PBE predicts that CaNi3Si7 (calcium nickel silicide) (R-3c) has a net spin moment of 0.0 Bohr magnetons per atom.

PBE predicts that CaRuO2Se (P4/mmm) (at 15 GPa) (remark: doubtful) has a spin polarization near the Fermi level of 11.72 % and a max. atomic spin moment ms of 0.265 Bohr magnetons.